Simulation summary

| compound | case | functional | remark | result |
|---|---|---|---|---|
| the fcc Al(111) / L12 Al3Sc(111) junction | listed from the bottom up, matched at 4:1 surface cells, strained by up to 1.2%, close-packed rows parallel | r2SCAN | this method missed its lab check; an idealized interface | work of adhesion between lower aluminum and upper Al$_3$Sc 2.08 J/m2 |
| Mo(110) under a methylated silica monolayer that faces it with 4 hydroxyl groups per Si8O12 cell | representing a low-k dielectric | r²SCAN+rVV10 | not checked against measurements; an idealized interface | work of adhesion of the interface 0.417 J/m2 |